Simulation summary

With DFT-PBEsol, we obtain for Ge2 N4 Sn1 in Pm, monoclinic a calculated E$_g$ (direct) of 0.840 eV.